Within HSE06 on r2SCAN geometries, an In atom (bonded to 4 O; 3.65 Å from the defect) at an O vacancy (charge 0; the missing O was bonded to 1 In, 2 Ga and 1 Zn; nearest metals In at 1.2 Å, Ga at 1.7 Å, Ga at 2.3 Å, Zn at 2.6 Å and In at 3.6 Å) in melt-quenched amorphous InGaZnO4 (quench rate 270 K/ps) (remark: such values missed their lab check, which had only other elements; a learned potential made the glass) is found to have a quadrupole coupling C_Q of ¹¹⁵In of 209 MHz.